{"formula": "hydrolytic cleavage of the silicon–oxygen bond of the SiO2 model compound Si(OSiH3)(OH)2-OSiH3 by H2O in an aqueous medium", "case": "1 further explicit water, in pure water, associative path", "xc": "PBE0-D3(BJ)/SMD//B3LYP-D4", "remark": "this method missed its lab check; the change with temperature is unreliable", "log10(k_Eyring/s⁻¹) per bond at 80 °C in pure water": -4.7, "log10(k_Eyring/s⁻¹) per bond at 160 °C in pure water": -3.2}
{"formula": "isolated Lu⁰–Hg⁰ atom pair", "case": "lowest electronic state found, head-on collision, by centre-of-mass energy", "xc": "scalar-relativistic LDA", "remark": "not checked against measurements", "turning-point distance for a collision energy of 1 eV [Å]": 2.232, "turning-point distance for a collision energy of 3 eV [Å]": 2.061, "turning-point distance for a collision energy of 10 eV [Å]": 1.802, "turning-point distance for a collision energy of 30 eV [Å]": 1.536, "turning-point distance for a collision energy of 100 eV [Å]": 1.246, "turning-point distance for a collision energy of 300 eV [Å]": 1.003}
{"formula": "uncoated rutile-phase TiO2(110)", "case": "ordered monolayer of the thiol C12H10S (R-SH → RS* + H*, R = biphenyl-4-yl, H* on a surface anion), 5.23 molecules per nm², 2 per cell", "xc": "rev-vdW-DF2", "remark": "this kind of calculation missed its lab check; sensitive to the slab's thickness; such tilts were far too large; not every molecule is bonded to the surface; protons moved, so the layer isn't quite the equation's product", "mean θ_tilt (tail axis to surface normal) [deg]": 13}
{"formula": "Ru(0001), with a quarter layer of O in hcp hollows (2×2)", "case": "band of the Pt-C stretch of CH3 bonded to Pt (one mode per cell) at the reacting site after the step Pt(MeCp)Me3 → Pt(MeCp)Me2* + Me*, 1.0 nm² cell", "xc": "rev-vdW-DF2", "remark": "such values missed their lab check in r2SCAN+rVV10; the product may have lower forms", "harmonic frequency [cm⁻¹]": 512}
{"formula": "H interstitial in amorphous In-Ga-Zn-O (In:Ga:Zn = 3:1:2)", "case": "168-atom sample no. 6, Fermi level at the conduction band minimum, against ½H2", "xc": "HSE06", "remark": "a learned potential made the glass; the activation energy is too high, to judge by measurements; corrected for the glass's own relaxation", "formation plus migration energy for long-range diffusion, from the lowest-energy site, charge state +1 [eV]": -0.04}
{"formula": "atomic Br on bare m-ZrO2 (-111)", "case": "coverage 0.75 per nm²", "xc": "ωB97M-V//r2SCAN+rVV10", "remark": "not checked against measurements", "E_slab+ads − E_slab − E_ads,free [eV]": -0.92, "ΔE_ads relative to ½ Br2(g) [eV]": 0.10}
{"formula": "Si-substituted rutile GeO2 (P42/mnm) ([Si] = 1.5×10²¹ cm⁻³, 4.17% of Ge sites)", "case": "periodic array of neutral dopants, at the undoped r2SCAN lattice, no spin-orbit coupling", "xc": "LAK on r2SCAN geometries", "remark": "not checked against measurements", "relative conduction band velocity at EF assuming one electron per dopant (doped over undoped, with the dopant-array band-folding correction)": 0.99, "unfolded conduction-band spectral weight at the Fermi level expected for one electron per dopant [%]": 99, "Si-derived fraction of the conduction band (CB) at the nominal Fermi level for one electron per impurity [%]": 0.7, "conduction-band character from the original atom on the dopant site before substitution, at the one-electron-per-dopant Fermi level [%]": 2.4}
{"formula": "single adatom of Co on the Ir(111) substrate capped with one pseudomorphic Ru layer", "xc": "r2SCAN+rVV10", "remark": "the program warned about an electronic state; the added element's arrangement is assumed", "dTS(ad–Ru), shortest, lowest-barrier hop [Å]": 2.33, "perpendicular height at the transition state for the most favourable hop, referenced to the clean surface's highest atom [Å]": 1.80, "Bader charge at the saddle point of the lowest-barrier hop [e]": 0.23, "adatom spin moment magnitude (Hirshfeld) at the lowest-barrier hopping saddle point [μB]": 2.30}
{"formula": "bond-breaking step Al(C2H5)2* → Al(C2H5)* + C2H5* on the Al/Cu-terminated (101) slab of θ-CuAl2", "xc": "r2SCAN+rVV10//rev-vdW-DF2", "remark": "the same calculation in rev-vdW-DF2 missed its lab check", "intrinsic activation energy of the surface step, from the adsorbed reactant [eV]": 0.22}
{"formula": "a single Ir adatom on V(110)", "xc": "PBEsol", "remark": "the same calculation in r2SCAN+rVV10 missed its lab check on barriers", "activation energy for adatom hopping along the easiest direction [eV]": 0.480}
{"formula": "W", "sg": "Im-3m", "case": "(433) surface, unreconstructed, vicinal to (211)", "xc": "r2SCAN+rVV10 on rescaled PBEsol geometries", "remark": "not checked against measurements", "surface energy [J/m^2]": 4.23, "experiment": "W (Im-3m): mean surface energy 2.765 J/m²"}
{"formula": "the gas-phase protolysis TaH2(CH3O)Cp2 + CH3OH → TaH(CH3O)2Cp2 + H2", "xc": "ωB97M-V//ωB97X-D3(BJ)", "Eckart tunneling correction factor for the highest transition state at 100 °C": 2.3, "Eckart tunneling correction factor for the highest transition state at 200 °C": 1.6, "Eckart tunneling correction factor for the highest transition state at 300 °C": 1.4, "Eckart tunneling correction factor for the highest transition state at 400 °C": 1.3}